Calculated properties

formula & space group & case & experiment & method & remark & result \\
\hline
Sn5Si4Ge & R3m & - & - & PET-OMat-S (machine-learned potential) & - & single-crystal elastic constant C44 24.47 GPa; highest Γ-point phonon frequency of the simulation cell 355.1 cm^-1; E$_{mix}$ (ref. SnGe and SnSi, both R3m) 8.719 meV/atom \\
Ga3AlSb4 & R3m & neutral Sb vacancy (site 3 of 4), 32-atom cell & - & DFT (LDA) & - & avg. 1NN radial relaxation around the defect (+ outward, − inward) -0.312 Å; maximum change in position of a host atom 0.931 Å \\
defect chalcopyrite HgGa2S4 & I-4 & In substituting for Hg, 1 in 5 & undoped HgGa2S4 (I-4): band gap = 2.84 eV (single crystal, photoelectric measurements) & DFT-PBE & - & computed maximum bandgap in the neighbourhood of the Fermi energy 1.569 eV; computed energy gap between occupied and unoccupied states 0.000 eV \\
Cs3 I4 La3 Si2 & Cc, No. 9 & Hf dopant on a La site (site 1 of 3), 1 out of 6 & - & DFT-PBEsol & doubtful: it includes the strain energy of another functional's geometry & ΔE$_{sub}$ 2.12 eV \\
Au1 Se1 & C2/m, No. 12 & (010) face, t$_{film}$ = 7.5 Å & - & DFT-PBE & - & work function Φ 4.89 eV \\
Ag3 Al3 Cu4 & P3m1, No. 156 & - & - & DFT-r2SCAN & - & DOS within ~0.4 eV of E$_{F}$ 0.226 states/eV per atom \\
anatase HfO$_{2}$ & - & (110) face, t$_{film}$ = 7.1 Å & HfO2 (phase not stated): electron affinity = 2.5 eV & AM05 & - & E$_{vac}$ − E$_{CBM}$ 2.24 eV \\
2H-WSe$_{2}$ & - & Cl dopant on a Se site, 1 out of 16 & - & PBE+D3(BJ) & doubtful: the cell may not be fully relaxed & c 12.76 Å; mean distance between the dopant and its 3 nearest neighbours 2.497 Å; atomic volume change ΔΩ/Ω$_{0}$ -1.156 % \\
Cd2 Mg1 S1 Te2 & Imm2, No. 44 & - & - & DFT-PBEsol & doubtful: it relaxed to a cell whose proportions differ from the given one's by over 8% & V/N 30.1 Å3/atom \\
CrB-type CaSi & - & - & - & DFT-r2SCAN & doubtful & average v$_{F}$ 3.705 10⁵ m/s \\
alpha-quartz GeO$_{2}$ & - & (0001) face, t$_{film}$ = 7.7 Å & - & DFT (LDA) & - & ionization potential 8.53 eV \\
Heusler MnNi$_{2}$Ge & - & - & - & DFT (LDA) & - & magnetization M 1.01 μB/atom \\
Bi2 Ni3 Sn2 & C2/m, No. 12 & (110) face, t$_{film}$ = 11.6 Å & - & DFT (LDA) & - & work function Φ 4.41 eV \\
Mo1 Te8 W3 & Pm, No. 6 & - & - & DFT-HSE06 & - & computed bandgap 0.00 eV \\
Ge2 Ni1 Ti1 & Pmn2$_{1}$, No. 31 & (100) face, t$_{film}$ = 7.7 Å & - & DFT-PBEsol & - & DOS within ~0.2 eV of E$_{F}$ 0.597 states/eV per atom \\
Ca1 N1 P1 Zr1 & R3m, No. 160 & (11$\bar{2}$0) face, t$_{film}$ = 5.3 Å & - & BLYP & - & computed bandgap 1.16 eV \\